DFT (r2SCAN) run on ZrDy2N3 in P-3m1 finished: shear modulus = 150 GPa, Young's modulus = 362 GPa
r2SCAN+rVV10 run on scandium carbodiimide in R-3c finished: shear modulus = 30 GPa, Young's modulus = 80 GPa
DFT (r2SCAN) run on ilmenite-type NaNbO3 in R-3 finished: shear modulus = 44 GPa, Young's modulus = 112 GPa
DFT (r2SCAN) run on MoAl2O6 in P4_2/mnm finished: shear modulus = 136 GPa, Young's modulus = 341 GPa
DFT (r2SCAN) run on Rh6MgAs4 in P-6m2 finished: shear modulus = 56 GPa, Young's modulus = 154 GPa
DFT (r2SCAN) run on CsAgO in I4/mmm finished: shear modulus = 9 GPa, Young's modulus = 25 GPa
DFT (r2SCAN) run on NbNaO2 in P6_3/mmc finished: shear modulus = 112 GPa, Young's modulus = 273 GPa
DFT (r2SCAN) run on Pd2Nb in Immm finished: shear modulus = 80 GPa, Young's modulus = 214 GPa
DFT (r2SCAN) run on Al5Mn3 in P4/mmm finished: shear modulus = 61 GPa, Young's modulus = 155 GPa
r2SCAN+rVV10 run on Al5As3S3 in Pmm2 finished: shear modulus = 30 GPa, Young's modulus = 75 GPa
DFT (r2SCAN) run on molybdenum sesquioxide in R-3c finished: shear modulus = 169 GPa, Young's modulus = 425 GPa
r2SCAN+rVV10 run on CdPb2As2 in R-3m finished: shear modulus = 19 GPa, Young's modulus = 50 GPa
DFT (r2SCAN) run on Ti5Si3C in P6_3/mcm finished: shear modulus = 120 GPa, Young's modulus = 288 GPa
DFT (r2SCAN) run on Al2CaSi2 in P-3m1 finished: shear modulus = 47 GPa, Young's modulus = 114 GPa
DFT (r2SCAN) run on barium hexagallate in P6_3mc finished: shear modulus = 87 GPa, Young's modulus = 226 GPa
DFT (r2SCAN) run on In5CuS8 thiospinel finished: shear modulus = 29 GPa, Young's modulus = 77 GPa
DFT (PBEsol) run on Ga9Co2La in P6/mmm finished: shear modulus = 42 GPa, Young's modulus = 109 GPa
DFT (PBEsol) run on AuSc3 in Cmcm finished: shear modulus = 27 GPa, Young's modulus = 71 GPa
DFT (r2SCAN) run on PtY2Si in Amm2 finished: shear modulus = 43 GPa, Young's modulus = 112 GPa
DFT (r2SCAN) run on half-Heusler HfPdSn in F-43m finished: shear modulus = 65 GPa, Young's modulus = 167 GPa
r2SCAN+rVV10 run on ThSiO4 in I41/amd finished: shear modulus = 61 GPa, Young's modulus = 164 GPa
DFT (r2SCAN) run on Cu2Hf in I4/mmm finished: shear modulus = 44 GPa, Young's modulus = 119 GPa
DFT (r2SCAN) run on Ti3Hf2C4 in C2/m finished: shear modulus = 156 GPa, Young's modulus = 373 GPa
r2SCAN+U run on CaLaFeSnO6 in P21 finished: shear modulus = 79 GPa, Young's modulus = 206 GPa
r2SCAN+rVV10 run on InCdAgSe3 in I-42d finished: shear modulus = 13 GPa, Young's modulus = 36 GPa
DFT (r2SCAN) run on Au3Mg5Ba in Cmcm finished: shear modulus = 19 GPa, Young's modulus = 50 GPa
DFT (r2SCAN) run on TaHfSrNaO6 in Pc finished: shear modulus = 94 GPa, Young's modulus = 233 GPa
DFT (r2SCAN) run on Suzuki phase CdNa6Cl8 finished: shear modulus = 14 GPa, Young's modulus = 35 GPa
DFT (r2SCAN) run on ZnAlPS in Pmn21 finished: shear modulus = 43 GPa, Young's modulus = 110 GPa
DFT (r2SCAN) run on penroseite (nickel diselenide) finished: shear modulus = 55 GPa, Young's modulus = 133 GPa
DFT (r2SCAN) run on GaTi4N2 in Cmcm finished: shear modulus = 121 GPa, Young's modulus = 300 GPa
DFT (r2SCAN) run on Cu3PTe2S2 in Pmn21 finished: shear modulus = 28 GPa, Young's modulus = 73 GPa